Calculated properties

rev-vdW-DF2 run on Si3H8 adsorbed on a silicon-terminated Mo3Si(110) slab precovered with 14.8 fluorine atoms per nm², 1.35 nm² of surface per periodic cell (remark: the surface itself rearranges; the layer rearranges into a lower form than its reference; it may split as it lands; may include a further rebuilding of the surface) finished: adsorbate net charge from Bader charge analysis = 0.05 e, change in surface work function after adsorption = -0.06 eV, highest harmonic vibrational frequency of the adsorbate = 2165 1/cm
r2SCAN+rVV10 run on one Ti atom on free-standing pristine monolayer 1H-WSe2, at 4% biaxial tension (remark: this method missed its lab check; may not be converged) finished: E_TS (through-sheet penetration, free atom = 0) = -1.60 eV, energy of the penetration transition state referenced to bulk Ti = 3.28 eV
rev-vdW-DF2 run on O3 on Ir(111) with 7.8 preadsorbed Cl atoms per nm², 1.03 nm² of surface per periodic cell (remark: an adsorbed state may be short-lived; only a state on top of the layer, and a chemisorbed one may have been missed; it may split as it lands; the search may have missed a lower arrangement of the layer) finished: longest oxygen-oxygen bond length in the adsorbate = 1.29 Å
HSE06 hybrid DFT run on N_O near the a-Al2O3/a-In3GaZn2O8 interface, site in the amorphous In3GaZn2O8 film, 6.9 Å off interface 1, bonds to 1 gallium, 1 indium and 2 zinc (remark: one site in one model; a metastable level; the glass itself may hold the carrier; includes a wider rearrangement of the stack; not converged with the cell's size; this method missed its lab check; includes rebonding) finished: energy of the vertical +1 → +2 charge transition level measured from the valence band edge of amorphous In3GaZn2O8 = 0.12 eV, reorganisation energy released in charge state +2 after vertical charge transition from +1 = 1.82 eV, mass-weighted atomic displacement on charge capture or emission, ΔQ (+2/+1) = 17.7 amu^½ Å
HSE06 hybrid DFT run on rhombohedral LaAlO3, defect pair of a Sr-for-La substitution and a Hf-for-Al substitution (SrLa–HfAl), charge-state-specific ground-state geometry (remark: rough, as the host's stress is far from linear; the supercell may bias an open shell's anisotropy; not checked against measurements) finished: lowest diagonal component of the elastic dipole tensor in its principal axes, for charge state +1 and a Fermi level at the valence band edge (positive if it swells the crystal) = 17.4 eV, P_2 (principal elastic dipole components ordered P_1 ≤ P_2 ≤ P_3, positive = expansive), q = +1, E_F = E_VBM = 21.0 eV, elastic dipole tensor, max. principal value (q = +1, E_F at VBM, > 0 for expansion) = 23.8 eV
RPBE ΔSCF on r2SCAN+rVV10 geometries run on clean NiSi(010) slab (Miller indices referred to the Pnma cell with b shortest), N atom (bonded to 2 C and Zr; one of 2 alike) of intact adsorbed Zr(NMe2)4, adsorbed at an areal density of 0.44/nm² (remark: not checked against measurements; the thin slab distorts; the surface is metastable, as it has a lower form; partly dissociated, with a bond stretched by over 18%) finished: N 1s BE shift (adsorbate-free surface WF added, ref. N bonded to 2 C and Zr in TDMAZ gas) = -0.25 eV
r2SCAN+rVV10 run on a-HfO2 with 6.7 surface OH sites per nm², loss peak (mostly the O-H stretch of OH bonded to two Hf) in the infrared difference spectrum (after less before, reacting groups only, field normal to the surface, 20 cm-1 line width) of the step O-H* + SiMe3(NMe2) → O-SiMe3* + HNMe2, cell covering 1.2 square nanometres (remark: not checked against measurements; one small patch, and a learned potential made the glass; the product may have lower forms) finished: loss of infrared intensity per cell, expressed as that of a single line of equal height = 43 km/mol
r2SCAN meta-GGA run on beta-Si3N4, S-for-N substitution (SN), charge -3, C1 but nearly Cs symmetry, atom: the defect's S, with 2 Si and 1 N as neighbours finished: on-site force constant along the stiffest axis (all other atoms fixed) = 19.9 eV/Å², self-force constant along the middle principal axis with the rest of the lattice frozen = 16.9 eV/Å², on-site force constant along the softest direction (all other atoms fixed) = 3.89 eV/Å²
r2SCAN + T-matrix and Boltzmann transport run on zinc-blende BP (space group F-43m), Na on B's site, charge +1, 1 unpaired electron, Na relaxed off the site, no free-carrier scattering, 1e20 defects/cm³ (remark: this method missed its lab check on dopants that give free carriers; leaves out scattering by the defect's spin or reorientation; rough, as its spin state depends on the k-points; rough, as an atom is too loosely held to be harmonic; its structure depends on the supercell's size) finished: avg. phonon-defect scattering rate (ΔIFC only, f = 1.5 THz) = 18 ns⁻¹, avg. phonon-defect scattering rate (ΔIFC only, f = 2 THz) = 12 ns⁻¹, avg. phonon-defect scattering rate (ΔIFC only, f = 3 THz) = 110 ns⁻¹, avg. phonon-defect scattering rate (ΔIFC only, f = 4 THz) = 23 ns⁻¹, avg. phonon-defect scattering rate (ΔIFC only, f = 6 THz) = 97 ns⁻¹, avg. phonon-defect scattering rate (ΔIFC only, f = 8 THz) = 130 ns⁻¹
PBEsol ΔSCF on r2SCAN+rVV10 geometries run on amorphous Al2O3 surface with OH at an areal density of 7.2 nm⁻², C atom (bonded to 3 H and N; one of 4 alike) of intact adsorbed W(NtBu)2(NMe2)2, adsorbed at an areal density of 0.45/nm² (remark: not checked against measurements; one small patch, and a learned potential made the glass; the surface is metastable, as it has a lower form; at best metastable, as a reacted form is lower) finished: core-level carbon 1s binding-energy shift relative to C bonded to 3 H and N in gaseous W(NtBu)2(NMe2)2 = -0.89 eV
r2SCAN ΔSCF run on monoclinic ZrO2 (space group P21/c), Al on Zr's site next to Ge on Zr's site, charge -1, atom: Al with 6 O at 1.88 to 2.23 Å, part of the defect (remark: such values missed their lab check, which had only other elements) finished: Al 2p core-level binding energy shift relative to substitutional Al on the Zr site in charge state -1 = -0.28 eV, initial-state contribution to the Al 2p core-level shift relative to substitutional Al on the Zr site in charge state -1 = -0.31 eV, Al 2p XPS shift due to final-state effects (referenced to aluminum substituting for zirconium in the -1 charge state) = 0.03 eV
HSE06 hybrid DFT run on HfZrO4 (space group Pc, #7), defect pair of a Sc-for-Hf substitution and a F-for-O substitution (ScHf–FO), ordered alloy, lowest-energy configuration for each charge state (remark: the supercell may bias an open shell's anisotropy; not checked against measurements) finished: lowest diagonal component of the elastic dipole tensor in its principal axes, for charge state -1 and a Fermi level at the valence band edge (positive if it swells the crystal) = -0.5 eV, P_2 (principal elastic dipole components ordered P_1 ≤ P_2 ≤ P_3, positive = expansive), q = -1, E_F = E_VBM = 6.3 eV, elastic dipole tensor, max. principal value (q = -1, E_F at VBM, > 0 for expansion) = 7.0 eV
HSE06 hybrid DFT run on (1-100) GaN capped with SiO2, O atom (bonded to 1 H at 0.97 Å, 1 Si at 1.67 Å and 1 Ga at 2.05 Å; bonded to the added H; 1.0 Å into the amorphous SiO2 from the interface) at an N vacancy with added 2 H (charge +3; 0.3 Å into the amorphous SiO2 from the interface) in a stack (remark: one small model of the interface; atoms move off their sites; the passivant doesn't stay bonded at the defect; a lower structure may be missing) finished: ground-state IAO charge of O = -0.73 e
r2SCAN+rVV10//rev-vdW-DF2 run on Si2H6* → SiH3SiH2* + H* on Mo(110) already carrying 7.1 × 10¹⁴ F adatoms/cm², 1.12 nm² of surface per periodic cell (remark: not checked against measurements; the layer rearranges into a higher form than its reference, and a lower one may exist; an adsorbate has partly split; an adsorbed state may be short-lived; it may split as it lands) finished: energy of reaction with all species adsorbed separately = -0.01 eV
r2SCAN meta-GGA run on sphalerite-type CdTe, Au-for-Cd substitution (AuCd), spin state with total moment 1 μB for defect charge 0 and 0 μB for defect charge -1 finished: mass-weighted structural difference ΔQ = (Σ m_i ΔR_i²)^½ between charge states 0 and -1 = 3.23 amu^½ Å, maximum atomic displacement between charge states 0 and -1 = 0.07 Å
transition-state theory on r2SCAN+rVV10 run on clean Ge(001)-(2×1) apart from the reaction site, reaction PHC(CH3)3* → PC(CH3)3* + H* (decomposition of an adsorbed fragment; the group's H moves to a surface Ge atom that is three or more bonds from its site, and its P atom bonds to a surface Ge atom that is two bonds from its site) at the two atoms of one dimer (Ge-PHC(CH3)3 and Ge-H), cell cross-section 2.56 nm² parallel to the surface (remark: this method missed its lab check on barriers) finished: log10[k(300 °C)/s⁻¹] = 2.2, log10[k(400 °C)/s⁻¹] = 3.7, log10[k(500 °C)/s⁻¹] = 4.9
HISS run on rutile SnO2 (space group P42/mnm), In on Sn's site, net spin 2 μB at charge +1 and 1 μB at charge 0 (remark: such values missed their lab check) finished: luminescence band width at 0 K for capture of an electron by the defect with charge +1 = 0.54 eV
PBEsol ΔSCF on r2SCAN+rVV10 geometries run on hydroxylated hexagonal La2O3(0001), with 10.0 OH per nm², O atom (bonded to H and C, and to La of the surface; donating an H bond to O) of intact adsorbed MeOH, coverage 0.83 per nm² (remark: its lab check passed, but had no case like this; one of several forms of this termination; the surface is metastable, as it has a lower form; a bond of the surface opens; a little less sure, as it converged slowly) finished: O 1s core ionization energy (relative to the vacuum level of the surface with no adsorbate, calibrated using one experimental peak) = 536.39 eV
r2SCAN+rVV10 run on a 6-atom Re cluster on α-cristobalite SiO2(101) with 2.4 OSiMe3 and 2.4 OH per nm², lowest heaped or upright form (remark: may include a change of the surface itself; an atom lies within the surface) finished: min. d(Re–Re), intracluster = 2.40 Å, min. distance to a surface hydrogen atom = 2.14 Å, net atomic charge summed over the cluster, Bader method = 0.10 e, net Hirshfeld spin moment of the cluster = 1.8 Bohr magnetons, cluster–substrate binding energy excluding the relaxation of the detached cluster (positive = bound) = 2.92 eV
LAK ΔSCF on r2SCAN geometries run on a-In–Ga–Zn–O with cation ratio In:Ga:Zn = 2:1:3, O atom (of a hydroxyl; neighbours Zn at 1.99 Å (which has 4 O), Zn at 2.13 Å (4 O), Zn at 2.16 Å (5 O); H at 0.987 Å; 0.99 Å from the defect) at interstitial H (charge +1; as a hydroxyl; nearest metals Zn at 2.3 Å, Zn at 2.5 Å, Zn at 2.5 Å, Zn at 2.6 Å and Ga at 2.8 Å) (remark: a learned potential made the glass; without the cell's charged background, about 0.2 eV higher per unit of positive charge) finished: O 1s binding energy relative to the average for oxygen in the defect-free film = 1.58 eV
ωB97M-V/SMD//B3LYP-D4 run on reaction H3PO4 + SiF3(OAl(OH)2(H2O)) → SiF3(OP(O)(OH)2) + Al(OH)3(H2O) in aqueous solution, un-ionized molecules at 1 M in pure water, without explicit solvation (remark: checked against only a few measurements) finished: Gibbs free energy change for the reaction at 25 °C = 51.6 kJ/mol, electronic energy change of the reaction = 59.3 kJ/mol
binary-encounter-Bethe (BEB) theory on G0W0 levels//ωB97X-D3(BJ) run on gaseous Hf(NMe2)2(OiPr), name: bis(dimethylamido)(isopropoxo)hafnium (remark: not checked against measurements) finished: electron-impact TICS at 8 eV = 0.735 Å², electron-impact TICS at 10 eV = 1.90 Å², electron-impact TICS at 12 eV = 3.47 Å², electron-impact TICS at 15 eV = 6.77 Å², electron-impact TICS at 20 eV = 14.1 Å², electron-impact TICS at 30 eV = 24.3 Å²
RPBE ΔSCF on r2SCAN+rVV10 geometries run on clean (100)-oriented TiN surface, P atom (in Cl2P; bonded to 2 Cl, and to Ti of the surface) of reacted PCl3 (split into Cl2P (on Ti) and Cl (on Ti)), adsorbed at an areal density of 0.86/nm² (remark: not checked against measurements; other products may be lower) finished: shift in P 2p3/2 core ionisation energy (binding energy plus adsorbate-free surface work function) relative to phosphorus attached to 3 Cl in PCl3 gas = -6.83 eV
r2SCAN+rVV10 run on Ta(110) with 0.8 Br/nm² on the terrace, etch step *Ta + *Br → TaBr(g) (the Ta is an adatom, and takes Br from the terrace), simulation cell with a 1.23 nm² cross-section parallel to the surface (remark: not checked against measurements; a higher saddle may lie on the way; the product is barely a minimum) finished: reverse activation energy from the adsorbed products = 0.01 eV